Simulation summary

With r²SCAN ΔSCF on r²SCAN+rVV10 geometries, we obtain for a C atom (in a molecule with no bond to the surface; bonded to 2 H, N and C; one of 8 alike) of intact adsorbed Hf(NEt2)4 on (0001)-oriented β-Si₃N₄ with surface concentrations of 6.0 × 10¹⁴ NH₂/cm² and 6.0 × 10¹⁴ NH/cm² (coverage 0.67 per nm²) (remark: its lab check passed, but had no case like this) a binding energy E_b of the carbon 1s level with respect to the vacuum level of the surface without adsorbates (calibrated to one measured line) of 289.70 eV.
Calculations on a C atom (in CHF2; bonded to H and 2 F, and to C of the surface) of reacted CF2 (turned into CHF2 (with H from the slab, on C)) on (101)-oriented α-cristobalite SiO₂ with 4.9 × 10¹⁴ surface Si-CH₃ groups/cm² (coverage 0.61 per nm²) with HSE06 ΔSCF on r²SCAN+rVV10 geometries (remark: its lab check passed, but had no case like this; other products may be lower) yield a binding energy E_b of the carbon 1s level with respect to the vacuum level of the surface without adsorbates (calibrated to one measured line) of 294.72 eV.
Calculations on a C atom (in C8H19HfO3; bonded to 3 H and C; one of 6 alike) of the adsorbed product of the step O-Hf(OtBu)3* + H2O → O-Hf(OH)(OtBu)2* + tBuOH (earlier: Hf(OtBu)4 binds at O-H and loses OtBu as tBuOH) on hydroxylated monoclinic HfO2(-111), with 2.3 terminal OH and 2.3 bridging OH per nm² (coverage 0.76 per nm²) with PBEsol ΔSCF on r²SCAN+rVV10 geometries (remark: its lab check passed, but had no case like this; the product may have lower forms) yield a binding energy E_b of the carbon 1s level with respect to the vacuum level of the surface without adsorbates (calibrated to one measured line) of 290.31 eV.
Calculations on a C atom (in C9H17N2O3Zr; bonded to 2 H, N and O) of the adsorbed product of the step O-Zr(C5H5)(NMe2)2* + O3 → O-Zr(C5H5)(NMe2)(NMeCH2-OOOH)* (earlier: ZrCp(NMe2)3 binds at O-H and loses NMe2 as HNMe2) on hydroxylated (1̄11) surface of monoclinic ZrO₂ with 4.5 bridging OH groups per nm² (coverage 0.75 per nm²) with HSE06 ΔSCF on r²SCAN+rVV10 geometries (remark: its lab check passed, but had no case like this; the product may have lower forms) yield a binding energy E_b of the carbon 1s level with respect to the vacuum level of the surface without adsorbates (calibrated to one measured line) of 291.67 eV.
Calculations on a C atom (bonded to 3 H and N; one of 4 alike) of intact adsorbed Hf(NEtMe)4 on bare Mo(110) (coverage 0.65 per nm²) with RPBE ΔSCF on r²SCAN+rVV10 geometries (remark: its lab check passed, but had no case like this) yield a C 1s binding energy (referenced to the Fermi level, calibrated to one measured line) of 285.53 eV.
Calculations on a C atom (in a molecule with no bond to the surface; bonded to 3 H and O; 7.3 Å above the adsorbate-free surface's top heavy atom) of intact adsorbed Hf(OMe)4 on 1 ML H(fcc)/Ru(0001) (coverage 0.99 per nm²) with PBEsol ΔSCF on r²SCAN+rVV10 geometries (remark: its lab check passed, but had no case like this; the hole is probably overscreened in this small cell; a charge-transfer final state, so the main line may lie higher) yield a C 1s binding energy (referenced to the Fermi level, calibrated to one measured line) of 287.38 eV.
Calculations on a C atom (bonded to H, 2 C and La; one of 15 alike) of intact adsorbed LaCp3 on bare Cu(111) slab (coverage 1.14 per nm²) with r²SCAN ΔSCF on r²SCAN+rVV10 geometries (remark: its lab check passed, but had no case like this; at best metastable, as a reacted form is lower) yield a C 1s binding energy (referenced to the Fermi level, calibrated to one measured line) of 283.48 eV.